Computed values

According to r2SCAN, CdI2-type TiCl2 (bands: r2scan) has a W (frontier d-orbital bandwidth) of 1.41 eV, a largest hopping integral in the frontier d bands of 0.259 eV, a dimensionality of the network of ions linked by large transfer integrals of 2 and an energy spread of the frontier d-orbital levels of 0.22 eV.
According to r2SCAN, Cs2NaMoCl6 double perovskite (bands: r2scan) has a W (frontier d-orbital bandwidth) of 0.36 eV, a largest hopping integral in the frontier d bands of 0.042 eV and an energy spread of the frontier d-orbital levels of 0.00 eV.
According to r2SCAN, RbCu2F6 (space group I41/amd) (bands: r2scan) has a W (frontier d-orbital bandwidth) of 1.70 eV, a largest hopping integral in the frontier d bands of 0.270 eV and an energy spread of the frontier d-orbital levels of 0.09 eV.
According to r2SCAN, K2NaMoF6 (space group Fm-3m, No. 225) (bands: r2scan) has a W (frontier d-orbital bandwidth) of 0.16 eV, a largest hopping integral in the frontier d bands of 0.018 eV and an energy spread of the frontier d-orbital levels of 0.00 eV.